Computed values

When ZrSn3S7Se (No. 160) (lattice fixed to that of TiSn3S7Se) is calculated with HSE06, the calculated smallest valence-to-conduction band gap at the same k-point is 1.363 eV.